Formula & Space group & Case & Theory & Remark & Energy relative to its best terrace site [eV] \\
\hline
Ru & P63/mmc & adsorbed atomic N on the (0001) surface, unreconstructed, with the A step (close-packed, with a square microfacet), on the vicinal (01-19) surface with terraces 10.5 Å wide on average, between A and B steps in turn, one N per 8.1 Å of step, with N at the step, in an hcp hollow, bonded to 2 Ru of the step's edge and 1 Ru of the terrace & RPBE on rescaled PBEsol geometries & not checked against measurements & -0.05 \\
Cu & Fm-3m, no. 225 & O atom adsorption on the (100) surface, unreconstructed vicinal (9 -1 1) surface, steps along [011], terrace width 11.4 Å, one O per 7.6 Å of step length, O at a step site, bound to 2 step-edge and 2 terrace Cu atoms & DFT-PBEsol & not checked against measurements; sensitive to the k-mesh & -0.01 \\